Cl at the CSL interface of Mo(110) with two graphene layers, one solute in every 1.12 nm², 16:22 surface cells coincident, 6.2° twist, graphene lattice strained by -0.1% and -2.6% by RPBE+D4 (remark: the same calculation in r2SCAN missed its lab check; an idealized interface, with no sites tried inside the graphene; a lower, rearranged form isn't counted; its dispersion energy is unsure; its electronic state is unsure) => change in Griffith work of interfacial separation per solute atom (Rice-Wang, negative if embrittling), solute on the molybdenum fracture surface -2.53 eV
Co replacing Si at the (101) twin boundary in C54-phase TiSi2, areal solute density 1/0.80 nm⁻², indices referred to a cell with a < b < c by DFT (PBEsol) (remark: not checked against measurements) => Rice-Wang change in work of separation per solute atom, solute at its most stable site on either fracture surface (negative if embrittling) -0.65 eV